DFT results

At the r2SCAN+U level, triclinic FeSb4O12 in P1 shows an electric field gradient (EFG) Vzz at iron nuclei of 4.29 ×10²¹ V/m² and a quadrupole asymmetry parameter for iron of 0.57.
According to r²SCAN, Li2CeCoH8 in P-3m1 has an electric field gradient (EFG) Vzz at lithium nuclei of 0.033 ×10²¹ V/m², a quadrupole asymmetry parameter for lithium of 0.00, an unsigned quadrupole coupling constant (QCC) of Li of 0.032 MHz, a Li NQR frequency ν_NQR (highest line) of 0.016 MHz, an electric field gradient (EFG) Vzz at cobalt nuclei of 2.14 ×10²¹ V/m² and a quadrupole asymmetry parameter for cobalt of 0.00.
According to r2SCAN+U+rVV10, triclinic C12H24Ca2N6NiO24 in P-1 has an electric field gradient (EFG) Vzz at calcium nuclei of 1.71 ×10²¹ V/m², a quadrupole asymmetry parameter for calcium of 0.63, an unsigned quadrupole coupling constant (QCC) of Ca of 1.68 MHz, a Ca NQR frequency ν_NQR (highest line) of 0.346 MHz, an electric field gradient (EFG) Vzz at nickel nuclei of -3.50 ×10²¹ V/m² and a quadrupole asymmetry parameter for nickel of 0.25.
According to r2SCAN+rVV10, Rb3Mg2USe6 in C2/m has an electric field gradient (EFG) Vzz at magnesium nuclei of 0.102 ×10²¹ V/m², a quadrupole asymmetry parameter for magnesium of 0.46, an unsigned quadrupole coupling constant (QCC) of Mg of 0.491 MHz and a Mg NQR frequency ν_NQR (highest line) of 0.142 MHz.
At the r²SCAN level, LaTi2Sn in Cmcm shows an electric field gradient (EFG) Vzz at lanthanum nuclei of 2.06 ×10²¹ V/m², a quadrupole asymmetry parameter for lanthanum of 0.08, an unsigned quadrupole coupling constant (QCC) of La of 10.3 MHz, a La NQR frequency ν_NQR (highest line) of 2.20 MHz, an electric field gradient (EFG) Vzz at tin nuclei of 5.76 ×10²¹ V/m² and a quadrupole asymmetry parameter for tin of 0.07.
At the r²SCAN level, orthorhombic ZnV2O6 in Amm2 shows an electric field gradient (EFG) Vzz at zinc nuclei of -1.67 ×10²¹ V/m², a quadrupole asymmetry parameter for zinc of 0.87, an unsigned quadrupole coupling constant (QCC) of Zn of 4.93 MHz and a Zn NQR frequency ν_NQR (highest line) of 1.33 MHz.
At the r²SCAN level, orthorhombic Sc14MgZr in Amm2 shows an electric field gradient (EFG) Vzz at magnesium nuclei of -0.56 ×10²¹ V/m², a quadrupole asymmetry parameter for magnesium of 0.41, an unsigned quadrupole coupling constant (QCC) of Mg of 2.71 MHz, a Mg NQR frequency ν_NQR (highest line) of 0.789 MHz, an electric field gradient (EFG) Vzz at zirconium nuclei of -2.37 ×10²¹ V/m² and a quadrupole asymmetry parameter for zirconium of 0.76.
At the r²SCAN level, tetragonal Li2LaTa2O7 in I4/mmm shows an electric field gradient (EFG) Vzz at lithium nuclei of 0.25 ×10²¹ V/m², a quadrupole asymmetry parameter for lithium of 0.00, an unsigned quadrupole coupling constant (QCC) of Li of 0.241 MHz, a Li NQR frequency ν_NQR (highest line) of 0.121 MHz, an electric field gradient (EFG) Vzz at lanthanum nuclei of -0.75 ×10²¹ V/m² and a quadrupole asymmetry parameter for lanthanum of 0.00.
At the r²SCAN level, tetragonal SrMgZn2Ga in I4mm shows an electric field gradient (EFG) Vzz at gallium nuclei of 4.08 ×10²¹ V/m², a quadrupole asymmetry parameter for gallium of 0.00, an unsigned quadrupole coupling constant (QCC) of Ga of 16.9 MHz and a Ga NQR frequency ν_NQR (highest line) of 8.43 MHz.
According to r2SCAN+rVV10, chalcopyrite CdGeAs2 in I-42d has an electric field gradient (EFG) Vzz at cadmium nuclei of 4.58 ×10²¹ V/m², a quadrupole asymmetry parameter for cadmium of 0.00, an electric field gradient (EFG) Vzz at germanium nuclei of 0.32 ×10²¹ V/m², a quadrupole asymmetry parameter for germanium of 0.00, an unsigned quadrupole coupling constant (QCC) of Ge of 1.53 MHz and a Ge NQR frequency ν_NQR (highest line) of 0.254 MHz.
At the r²SCAN level, Sc2Pd3Al9 in C2/c shows an electric field gradient (EFG) Vzz at scandium nuclei of -0.59 ×10²¹ V/m², a quadrupole asymmetry parameter for scandium of 0.40, an unsigned quadrupole coupling constant (QCC) of Sc of 3.12 MHz and a Sc NQR frequency ν_NQR (highest line) of 0.658 MHz.
According to r2SCAN+rVV10, triclinic Tl2SiSeS2 in P-1 has an electric field gradient (EFG) Vzz at silicon nuclei of -2.52 ×10²¹ V/m², a quadrupole asymmetry parameter for silicon of 0.83, an electric field gradient (EFG) Vzz at selenium nuclei of 22.7 ×10²¹ V/m² and a quadrupole asymmetry parameter for selenium of 0.13.
At the r2SCAN+rVV10 level, As2S5 in Fdd2 shows an electric field gradient (EFG) Vzz at arsenic nuclei of -18.2 ×10²¹ V/m², a quadrupole asymmetry parameter for arsenic of 0.16, an unsigned quadrupole coupling constant (QCC) of As of 137 MHz and an As NQR frequency ν_NQR (highest line) of 68.6 MHz.
According to r²SCAN, orthorhombic Fe2CuZn in Cmm2 has an electric field gradient (EFG) Vzz at copper nuclei of -0.85 ×10²¹ V/m², a quadrupole asymmetry parameter for copper of 0.64, an unsigned quadrupole coupling constant (QCC) of Cu of 4.52 MHz, a Cu NQR frequency ν_NQR (highest line) of 2.41 MHz, an electric field gradient (EFG) Vzz at zinc nuclei of -2.55 ×10²¹ V/m² and a quadrupole asymmetry parameter for zinc of 0.86.
At the r²SCAN level, YScIn2 in Pmmm shows an electric field gradient (EFG) Vzz at yttrium nuclei of -2.01 ×10²¹ V/m², a quadrupole asymmetry parameter for yttrium of 0.05, an electric field gradient (EFG) Vzz at scandium nuclei of -0.88 ×10²¹ V/m², a quadrupole asymmetry parameter for scandium of 0.77, an unsigned quadrupole coupling constant (QCC) of Sc of 4.66 MHz and a Sc NQR frequency ν_NQR (highest line) of 0.936 MHz.
According to r²SCAN, Zr3Ti4As4 in Immm has an electric field gradient (EFG) Vzz at titanium nuclei of -2.02 ×10²¹ V/m², a quadrupole asymmetry parameter for titanium of 0.81, an unsigned quadrupole coupling constant (QCC) of Ti of 12.1 MHz and a Ti NQR frequency ν_NQR (highest line) of 2.40 MHz.